[r2SCAN+U] KVCl2F2 [P4/mbm, tetragonal]: largest atomic magnetic moment = 1.53 μ_B, volume magnetization μ_0M = 0.00 T, energy of the lowest non-ferromagnetic order relative to the ferromagnetic state = -2 meV per magnetic atom
[DFT (r2SCAN)] NiI [P-3m1] (remark: the magnetic order is undecided): largest atomic magnetic moment = 0.88 μ_B, volume magnetization μ_0M = 0.00 T, Fermi-level spin polarization magnitude = 0.0 %, energy of the lowest non-ferromagnetic order relative to the ferromagnetic state = -0.5 meV per magnetic atom
[DFT (r2SCAN)] K3Fe2F7 [I4/mmm, tetragonal]: largest atomic magnetic moment = 3.41 μ_B, volume magnetization μ_0M = 0.00 T
[DFT (r2SCAN)] CoGeO4 [Cmmm, orthorhombic]: largest atomic magnetic moment = 0.55 μ_B, volume magnetization μ_0M = 0.22 T, Fermi-level spin polarization magnitude = 100 %, energy of the lowest non-ferromagnetic order relative to the ferromagnetic state = 7 meV per magnetic atom